{"formula": "rhombohedral RhInTe2", "sg": "R-3m, #166", "xc": "AM05", "E_f [eV per atom]": -0.1}
{"formula": "SrLa2Se2F4", "sg": "I4/mmm", "xc": "r2SCAN", "remark": "without LO-TO splitting", "highest Γ-point phonon frequency [cm^-1]": 371}
{"formula": "triclinic AuSeCl", "sg": "P-1, #2", "xc": "PET-OMat-S+D3(BJ) (machine-learned potential)", "bulk elastic modulus [GPa]": 21}
{"formula": "hexagonal ordered BCl1.5I1.5", "sg": "P-6, #174", "case": "at 0.5 GPa", "xc": "r²SCAN+D3(BJ)", "calculated VBM–CBM gap [eV]": 2.9}
{"formula": "3R delafossite CuYO2", "case": "+1% uniaxial strain along [11-20]", "xc": "r²SCAN+D3(BJ)", "static dielectric constant ε0": 10}
{"formula": "ScInAlN3", "sg": "P-3m1", "xc": "LDA", "E_f [eV per atom]": -1.2}
{"formula": "monoclinic Ru2CaS4O2", "sg": "C2, #5", "xc": "LDA", "remark": "doubtful: it includes the strain energy of another functional's geometry", "E_f [eV per atom]": -1.0}
{"formula": "cubic ZnAu2Ge", "sg": "Fm-3m, #225", "xc": "PBEsol", "lowest Γ-point phonon frequency excluding acoustic modes (imaginary reported as negative) [cm^-1]": 66.85}
{"formula": "tetragonal Zn3BeO4", "sg": "I-42m, #121", "xc": "SevenNet-0 (machine-learned potential)", "lowest Γ-point phonon frequency excluding acoustic modes (imaginary reported as negative) [cm^-1]": 139.7}
{"formula": "monoclinic ThCdBr6", "sg": "C2/m, #12", "xc": "rVV10", "conduction-band effective mass [m0]": 0.48}
{"formula": "monoclinic ordered BeHg2Te0.5Se2.5", "sg": "Cm, #8", "case": "-1.5% biaxial strain in the (001) plane", "xc": "PBEsol", "E(ε) − E(0) [meV/atom]": 3.810, "mean in-plane stress σ∥ (positive = tensile) [GPa]": -1.649}
{"formula": "Ca2OS", "sg": "R-3m", "xc": "PBEsol", "elastic constant C13 [GPa]": 46.82, "elastic constant C33 [GPa]": 150.3, "elastic constant C44 [GPa]": 59.78, "Hill-averaged Poisson ratio": 0.244, "polycrystalline longitudinal sound velocity [km/s]": 6.942, "shear sound speed (polycrystalline) [km/s]": 4.037}
{"formula": "CdIn2GeSbAs3", "sg": "Cm", "case": "+0.75% uniaxial strain along [010]", "xc": "r2SCAN", "volume per atom [Å^3/atom]": 29}
{"formula": "hexagonal Ta2SiB", "sg": "P6_3/mmc, #194", "case": "on the lattice of Ta2GaB", "xc": "PBEsol", "ρph(300 K) in the ab plane [μΩ cm]": 12.44, "phonon-limited electrical resistivity ρc at 300 K [μΩ cm]": 17.66, "λep": 0.323, "mean free path of electrons at 300 K [nm]": 10.53}
{"formula": "monoclinic Ga2SeTeS", "sg": "Cc, #9", "xc": "PET-OMat-S (machine-learned potential)", "bulk elastic modulus [GPa]": 25}
{"formula": "orthorhombic PbNb5", "sg": "Cmmm, #65", "xc": "HSE06", "E_f [eV per atom]": 0.0}